Computed values

Formula & Symmetry & System & Functional & Remark & Result & lab value \\
\hline
Nb3Sb2Te5 & I-43m, cubic & V(Sb)^× defect & r²SCAN+rVV10 & - & change of the net moment by a vacancy 0.74 μB & - \\
HgCd7Te8 & F-43m & - & derived from a search for surface states (r²SCAN+rVV10) & - & share of the crystal's semilocal gap that the face keeps 100 % & - \\
KGd2YO4I2 & P4/mmm & - & r²SCAN+rVV10 & - & density 5.90 g/cm³; energy above competing phases 96 meV/atom; cohesive energy 5.87 eV/atom & - \\
K7LiPb8O12 & R3, rhombohedral & - & DFT (r2SCAN) & - & computed band gap 2.17 eV & - \\
weberite-type Gd3NbO7 & Cmcm, orthorhombic & - & r²SCAN+rVV10 & the magnetic order is undecided & largest atomic moment 6.87 μB; magnetisation 0.00 T; lead of parallel spins over the best other order -3 meV per magnetic atom & - \\
FeRh6B3 & Cm, monoclinic & - & DFT (r2SCAN) & - & shear modulus 66 GPa; Young's modulus 182 GPa & - \\
Mg2Zr2N & P-3m1, trigonal & - & DFT (r2SCAN) & - & shear modulus 58 GPa; Young's modulus 140 GPa & - \\
Ca3EuCl4F4 & P4mm, tetragonal & - & DFT (r2SCAN) & - & energy of formation -3.51 eV/atom & - \\
Si & P4_2/ncm, tetragonal & - & DFT (r2SCAN) & - & energy of formation 0.06 eV/atom & - \\
Mg3V2O8 & Cmce & - & HSEsol & - & computed band gap 5.14 eV & optical gap 3.85 eV (fundamental absorption boundary, optical absorption) \\
Ca5Mn2O8 & Immm, orthorhombic & - & r²SCAN+U & - & energy of formation -2.85 eV/atom & - \\
Hf2AlN MAX phase (0001) surface & P6_3/mmc, hexagonal & - & DFT (r2SCAN) & on the Hf side of (0001), nearest to Hf & barrier to splitting adsorbed H2O in r2SCAN 0.17 eV; transition-state energy for splitting H2O in r2SCAN -0.62 eV & - \\
GdHg11PSe4S7 & Pc & - & r²SCAN+rVV10 & - & density 7.66 g/cm³; energy above competing phases 123 meV/atom; cohesive energy 2.34 eV/atom & - \\
Cd2GeTe4 & I-4, tetragonal & - & r²SCAN+rVV10 & - & computed band gap 0.90 eV & - \\
Li3BiZn2O6 & P3112 & - & r²SCAN+rVV10 & - & density 6.37 g/cm³; energy above competing phases 12 meV/atom; cohesive energy 4.01 eV/atom & - \\
MgZn2Mo2O9 & P2_1/m, monoclinic & - & DFT (r2SCAN) & - & bulk modulus 48 GPa & - \\
Rh2O3(II)-type Ga2O3 & - & - & DFT (r2SCAN) & - & shear modulus 108 GPa; Young's modulus 281 GPa & Ga2O3 (β, C2/m): shear modulus 88 GPa (298 K, Voigt average of measured single-crystal stiffnesses), Young's modulus 228 GPa (298 K, Voigt average of measured single-crystal stiffnesses) \\
SrY2Sc2Si2S & P4/mmm, tetragonal & - & DFT (r2SCAN) & - & density 3.80 g/cm³; energy above competing phases 60 meV/atom; cohesive energy 4.91 eV/atom; states at Fermi level 0.85 per eV per atom & - \\
beta-Li3PO4 & Pmn21 & - & hybrid DFT (HSE06) & - & computed least direct gap 8.13 eV & Li3PO4 (γ, Pnma): band gap 8.0 eV (single crystal) \\
LaSiTe3 & R-3 & - & DFT (r2SCAN) & - & electronic permittivity by r2SCAN 7.74 & - \\
Ti3Pt7Au4 & Cmmm & - & DFT (r2SCAN) & - & shear modulus 60 GPa; Young's modulus 164 GPa & - \\
FeGa(AsO4)2 & I-4 & - & r²SCAN+U & - & density 3.30 g/cm³; energy above competing phases 32 meV/atom & - \\
ordered In0.5Al0.5As & R3m, rhombohedral & - & r²SCAN+rVV10 & - & bulk modulus 68 GPa & - \\
Na3VO4 & I-42m, tetragonal & v(O)^× defect & r²SCAN+U & - & change of the net moment by a vacancy 0.00 μB & - \\